Simulation summary

r2SCAN+rVV10 gives Ag(100) (Fm3̄m) on top of Ba₃TiS₅(001) (I4/mcm), lattice match 2 (remark: this method failed a lab check: work of separation) a separation work of 0.803 J/m2.
r2SCAN+rVV10 predicts that CuAu(101)/CaF₂(111) (fluorite structure) (remark: this method failed a lab check: a work of adhesion's change between two substrates) has an ideal work of separation (W_sep) of 0.430 J/m2, a work of adhesion (limited to the metal's work of cohesion) of 0.433 J/m2 and a Young's contact angle of 134 degrees.
r2SCAN+rVV10 predicts that P42/mnm CrO2(100) on Fm-3m SrSe(100) (remark: this method failed a lab check: work of separation) has a separation work of 0.940 J/m2.
r2SCAN+rVV10 gives Pt(110) (Fm3̄m) on top of InGaO₃(112̄0) (P6₃/mmc), lattice match 2 (remark: this method failed a lab check: work of separation) a separation work of 1.85 J/m2.
r2SCAN+rVV10 predicts that Mn₂Au(001) (I4/mmm) on top of Ag₃AsS₄(110) (Pmn2₁) (remark: this method failed a lab check: work of separation) has a separation work of 2.78 J/m2.
r2SCAN+rVV10 gives VP(101̄0) (P6₃/mmc) on top of ZnTe(100) (F4̄3m) (remark: this method failed a lab check: work of separation) a separation work of 1.10 J/m2.
r2SCAN+rVV10 predicts that TiPtGe(110) (F4̄3m) on top of BAs(110) (F4̄3m) has a separation work of 2.25 J/m2, a minimum interfacial distance of 2.19 Å and a potential step due to the interface dipole of -0.845 eV.
r2SCAN+rVV10 predicts that SrGeTeO₆(112̄0) (P312) on top of CaMg₂N₂(0001) (P3̄m1), lattice match 2 has a separation work of 1.56 J/m2, a minimum interfacial distance of 1.91 Å and a potential step due to the interface dipole of 2.67 eV.
r2SCAN+rVV10 predicts that InS(010) (Pnnm) on top of CaI₂(0001) (P3̄m1) has a separation work of 0.192 J/m2, a minimum interfacial distance of 3.78 Å and a potential step due to the interface dipole of 0.295 eV.
r2SCAN+rVV10 gives Pnma LaYO3(100) on Fm-3m Xe(110), fit 2 a separation work of 0.215 J/m2, a minimum interfacial distance of 3.49 Å and a potential step due to the interface dipole of 0.614 eV.
r2SCAN+rVV10 gives P4/mmm Ba2Nb5O9(001) on Fm-3m MgO(100) (remark: this method failed a lab check: work of separation) a separation work of 2.00 J/m2.
r2SCAN+rVV10 predicts that Ti₅Si₃(101̄0) (P6₃/mcm) on top of Pd(111) (Fm3̄m), lattice match 2 has a separation work of 5.32 J/m2, a minimum interfacial distance of 2.36 Å and an interfacial contact potential of -1.35 eV.